Computed values

Within HSE06 hybrid DFT, triclinic In₁₇RuSe₂₇ (P1) is found to have a theoretical Eg of 1.23 eV.
Within r2SCAN meta-GGA, monoclinic Tb₂RuGe₂ (C2/m) (remark: 4f levels left out) is found to have a theoretical Eg of 0.00 eV.
Within r2SCAN meta-GGA, monoclinic Cu₂CdSnSeS₃ (Cm) is found to have a theoretical Eg of 0.23 eV.
ThONH (P21/m) was studied in HSE06 hybrid DFT, where its theoretical Eg equals 4.22 eV.